Simulation summary

With r²SCAN+U+rVV10, we obtain for Li₁₃Cr₅O₁₈ (Fdd2) (metal: Li, role: cathode, start: crystal) (remark: the crystal is unstable) a mean voltage with Li down to 1.5 V of 2.50 V. Calculations on CsKVF7 (Pmmn) with r²SCAN+U yield a mean voltage with Li down to 1.5 V of 3.22 V, a capacity for Li down to 1.5 V of 264 mAh/g and a change of volume with Li down to 1.5 V of -1 %. Calculations on BIBO (BiB₃O₆) with r2SCAN yield a mean voltage with Li down to 1.5 V of 2.56 V, a capacity for Li down to 1.5 V of 238 mAh/g and a change of volume with Li down to 1.5 V of 7 %. With r²SCAN+U, we obtain for LiNi₄O₄F (I4/mmm) (metal: Li, role: cathode) a mean voltage with Li down to 1.5 V of 1.81 V, a capacity for Li down to 1.5 V of 660 mAh/g and a change of volume with Li down to 1.5 V of 70 %. With r²SCAN+rVV10, we obtain for Pb(AsF6)F (P-1) a mean voltage with Li down to 1.5 V of 3.23 V, a capacity for Li down to 1.5 V of 452 mAh/g and a change of volume with Li down to 1.5 V of 45 %.